Calculated properties

strontium niobium oxide (Sr2NbO4) in No. 139
functional: r2SCAN meta-GGA
smallest principal value of ħω_p: 0.29 eV
ωp,mid/ωp,max (principal values): 1
solar absorptivity of a planar surface: 66 %
visible light transmittance of a film 10 nm thick: 93 %
localised surface plasmon Q factor (−ε1/ε2) for 633 nm light: 0.00
reflectance R at λ = 633 nm: 5 %

BiPt2Te3 in P-3m1, wavelength: 633, thickness: 10
functional: r2SCAN+rVV10
smallest principal value of ħω_p: 3.89 eV
ωp,mid/ωp,max (principal values): 1
reflectance R at λ = 633 nm: 57 %
localised surface plasmon Q factor (−ε1/ε2) for 633 nm light: 0.12
CIELAB lightness: 81
color coordinate a*: -1

barium silver oxide (BaAgO2) in No. 123, wavelength: 633, thickness: 10
functional: DFT (PBEsol)
smallest principal value of ħω_p: 0.45 eV
ωp,mid/ωp,max (principal values): 1
transparency bandwidth above the lowest plasmon energy: 0.00 eV
reflectance R at λ = 633 nm: 35 %
localised surface plasmon Q factor (−ε1/ε2) for 633 nm light: 0.00
CIELAB lightness: 53

K-Ag-In compound K2Ag2In in No. 71
functional: r2SCAN meta-GGA
smallest principal value of ħω_p: 1.77 eV
ωp,mid/ωp,max (principal values): 0.69
solar absorptivity of a planar surface: 36 %
visible light transmittance of a film 10 nm thick: 52 %
localised surface plasmon Q factor (−ε1/ε2) for 633 nm light: 0.69
reflectance R at λ = 633 nm: 56 %